Computed values

We ran r2SCAN on the Zn vacancy (V_Zn) in zinc(II) selenide (charge state -2) and found that its avg. Bader charge (4 Se sites, 2.3 Å from defect center) is -0.73 e and its avg. Bader charge (12 Zn sites, 3.9 Å from defect center) is 0.79 e.